Simulation summary

monoclinic NiCo2Ru2Si10 (Cm), ε_biax = +2% in the (001) plane / DFT (PBEsol) / DOS within ~0.4 eV of EF: 0.378 states/eV per atom / strain energy per atom: 5.098 meV atom⁻¹ / average of the two in-plane principal stresses (tension taken as positive): 2.912 GPa
TiNbCN (Cm), +0.75% biaxial strain in the (001) plane / DFT (r2SCAN) / DOS within ~0.4 eV of EF: 0.336 states/eV per atom / strain energy per atom: 1.950 meV atom⁻¹ / average of the two in-plane principal stresses (tension taken as positive): 4.228 GPa
In4GaSb5 (R3m), +1% uniaxial strain along [11-20], other dimensions held / DFT (PBE) / strain energy per atom: 0.701 meV atom⁻¹ / uniaxial stress (tension positive): 0.659 GPa
orthorhombic Sn2PbCaO6 (Pmm2) / SevenNet-l3i5 (machine-learned potential) / volume per atom: 14.0 Å^3/atom